Computed values

When orthorhombic Mg2Zn2SiN4 [Cmc21, No. 36] is calculated with r2SCAN, the magnetization M is 0.00 μB per atom. When rhombohedral Lu2AlCr6N9 [R-3, No. 148] is calculated with HSE06, the HSE06 Young's modulus is 447 GPa, the G is 186.9 GPa and the bulk modulus K at the HSE06 level is 245 GPa. When AlNbMoO7 [P41] is calculated with r2SCAN+rVV10, the average volume per atom is 11.4 Å³/atom. When tetragonal Sr2FeGaAsO3 [P4/nmm, No. 129] is calculated with PBEsol, the average volume per atom is 14.7 Å³/atom. We ran PET-OMat, anharmonic (SCPH), at 300 K, on a structure that the potential relaxed and DFT didn't on hexagonal ScFeC2 [P63/mmc, No. 194] (temperature: 300) and found that its mean atomic volume at 300 K by SCPH with a machine-learned force field (MLFF) is 10.25 Å³/atom. We ran r2SCAN on monoclinic Ba3N10 [C2/m, No. 12] and found that its max. atomic moment is 0.11 μB, its net magnetization is 0.00 T, its spin polarization ratio at the Fermi energy (absolute value) is 0.00 % and its energetic preference for ferromagnetism over the lowest-lying alternative ordering is -6.8 meV per magnetic atom. We ran r2SCAN on a (211) slab of orthorhombic Ag2TaSbO6 [Imma, No. 74] (remark: perhaps lowered by a distortion) and found that its E_surf is 1.08 J/m^2. When V2WO7 [P-1] is calculated with r2SCAN+U+rVV10, the ΔH_f is -2.27 eV atom⁻¹.